Simulation summary

Task: estimate the r²SCAN result for F(N) in wurtzite GaN [P6_3mc] (total magnetic moment 0 μB for q = +2 and 1 μB for q = +1) (remark: one charge is never the lowest (negative U); one vibration describes it poorly; from an extrapolated curve; such barriers missed their lab check, and real ones can be far lower).
Answer: classical capture barrier from the configuration-coordinate curves (electron capture at charge +2) 0.20 eV, Marcus capture barrier (electron capture at charge +2) 0.22 eV and Marcus capture barrier (hole capture at charge +1) 0.38 eV

Task: estimate the r²SCAN result for Co(i) in α-Al2O3 [R-3c] (net magnetization 0 μB (q = +3), 1 μB (q = +2), metastable geometry for q = +2) (remark: such barriers missed their lab check, and real ones can be far lower).
Answer: classical capture barrier from the configuration-coordinate curves (hole capture at charge +2) 0.03 eV and Marcus capture barrier (hole capture at charge +2) 0.02 eV

Task: estimate the DD-r2SCAN result for the H(i)-C(O) complex in alpha-quartz SiO2 [P3_221] (total magnetic moment 1 μB for q = 0 and 0 μB for q = -1) (remark: such barriers missed their lab check, and real ones can be far lower).
Answer: classical capture barrier from the configuration-coordinate curves (electron capture at charge 0) 1.22 eV and Marcus capture barrier (electron capture at charge 0) 1.10 eV

Task: estimate the DD-r2SCAN result for Au(Hf) in monoclinic HfO2 (total magnetic moment 1 μB for q = +2 and 0 μB for q = +1) (remark: the host also self-traps holes; from an extrapolated curve; such barriers missed their lab check, and real ones can be far lower).
Answer: classical capture barrier from the configuration-coordinate curves (hole capture at charge +1) 0.04 eV and Marcus capture barrier (hole capture at charge +1) 0.04 eV

Task: estimate the DD-r2SCAN result for Zn(i) in c-Si (total magnetic moment 0 μB for q = +2 and 1 μB for q = +1) (remark: such barriers missed their lab check, and real ones can be far lower).
Answer: classical capture barrier from the configuration-coordinate curves (hole capture at charge +1) 1.22 eV and Marcus capture barrier (hole capture at charge +1) 1.35 eV

Q: What does HSE06 give for interstitial Si in beta-Si3N4 [P63/m] (net spin 1 μB at charge -3 and 0 μB at charge -4, in a metastable form at charge -4) (remark: an unsure charge correction; such barriers missed their lab check, and real ones can be far lower)?
A: The classical capture barrier from the configuration-coordinate curves (electron capture at charge -3) is 0.06 eV and the Marcus capture barrier (electron capture at charge -3) is 0.06 eV.

Task: estimate the HSE06 result for Re(Ga) in InGaZnO4 (indium gallium zinc oxide) [P2/m] (ordered-cation model, N↑ − N↓ equivalent to 1 μB at q = +3 and 2 μB at q = +2) (remark: from an extrapolated curve; such barriers missed their lab check, and real ones can be far lower).
Answer: classical capture barrier from the configuration-coordinate curves (hole capture at charge +2) 0.01 eV

Q: What does DD-r2SCAN give for B(i) in zinc-blende Si0.5Ge0.5 [F-43m] (chemically ordered alloy, total spin moment of 0 μ_B in the +1 charge state and 1 μ_B in the 0 charge state, with the +1 state in a metastable geometry) (remark: one charge is never the lowest (negative U); from an extrapolated curve; such barriers missed their lab check, and real ones can be far lower)?
A: The classical capture barrier from the configuration-coordinate curves (hole capture at charge 0) is 0.10 eV.

Task: estimate the DD-r2SCAN result for Si(Zr) in monoclinic ZrO2 [P2_1/c] (net magnetization 1 μB (q = +1), 0 μB (q = 0), metastable geometry for q = 0) (remark: it has rearranged away from the named sites; the carrier changes its orbital on the way; the host also self-traps holes; from an extrapolated curve; such barriers missed their lab check, and real ones can be far lower).
Answer: classical capture barrier from the configuration-coordinate curves (hole capture at charge 0) 0.00 eV

Task: estimate the r²SCAN result for V(In) in bixbyite In2O3 (In site with O coordination number 6 and average bond distance 2.19 Å, supercell moment 0 μB for charge -1, 1 μB for charge -2, metastable atomic arrangement for charge -1) (remark: one charge is never the lowest (negative U); a lower electronic state was found; less sure for a partly filled level; such barriers missed their lab check, and real ones can be far lower).
Answer: classical capture barrier from the configuration-coordinate curves (electron capture at charge -1) 0.80 eV and Marcus capture barrier (electron capture at charge -1) 0.62 eV

Q: What does HISS give for V(Si) in hafnon (HfSiO4) (total magnetic moment 3 μB for q = +1 and 2 μB for q = 0) (remark: the same atoms are lower as another defect; the spin is unsure; from an extrapolated curve; such barriers missed their lab check, and real ones can be far lower)?
A: The classical capture barrier from the configuration-coordinate curves (hole capture at charge 0) is 0.06 eV.

Q: What does HSE06 give for interstitial Ti in 4H-SiC [P63mc] (net spin 3 μB at charge +1 and 2 μB at charge 0) (remark: the spin is unsure; from an extrapolated curve; such barriers missed their lab check, and real ones can be far lower)?
A: The classical capture barrier from the configuration-coordinate curves (electron capture at charge +1) is 0.01 eV.

Q: What does HSE06 give for V(Si) in sinoite (Si2N2O) (total magnetic moment 1 μB for q = -3 and 0 μB for q = -4) (remark: an unsure charge correction; such barriers missed their lab check, and real ones can be far lower)?
A: The classical capture barrier from the configuration-coordinate curves (electron capture at charge -3) is 0.33 eV and the Marcus capture barrier (electron capture at charge -3) is 0.41 eV.

Task: estimate the HISS result for F(C) in C [Fd-3m] (total magnetic moment 1 μB for q = +2 and 0 μB for q = +1) (remark: may be a broken-symmetry spin state; the carrier changes its orbital on the way; such barriers missed their lab check, and real ones can be far lower).
Answer: classical capture barrier from the configuration-coordinate curves (hole capture at charge +1) 0.00 eV and Marcus capture barrier (hole capture at charge +1) 0.00 eV

Task: estimate the DD-r2SCAN result for the V(Ge)-Ga(Ge) complex in alpha-Ge (total magnetic moment 0 μB for q = -1 and 1 μB for q = -2) (remark: the spin is unsure; depends on the cell's size; such barriers missed their lab check, and real ones can be far lower).
Answer: classical capture barrier from the configuration-coordinate curves (electron capture at charge -1) 0.56 eV, Marcus capture barrier (electron capture at charge -1) 1.30 eV and Marcus capture barrier (hole capture at charge -2) 1.24 eV

Q: What does HISS give for Y on Al's site next to a vacancy of Al in wurtzite AlN [P63mc] (net spin 2 μB at charge +1 and 3 μB at charge 0, in a metastable form at charge +1) (remark: the same atoms are lower as another defect; may be a broken-symmetry spin state; the spin is unsure; such barriers missed their lab check, and real ones can be far lower)?
A: The classical capture barrier from the configuration-coordinate curves (hole capture at charge 0) is 0.04 eV and the Marcus capture barrier (hole capture at charge 0) is 0.08 eV.

Q: What does HSE06 give for Ag on Ga's site in beta-Ga2O3 [C2/m] (on the Ga site with 6 O neighbours at a mean 2.00 Å, net spin 1 μB at charge -1 and 0 μB at charge -2) (remark: the host also self-traps holes; from an extrapolated curve; such barriers missed their lab check, and real ones can be far lower)?
A: The classical capture barrier from the configuration-coordinate curves (hole capture at charge -2) is 1.28 eV.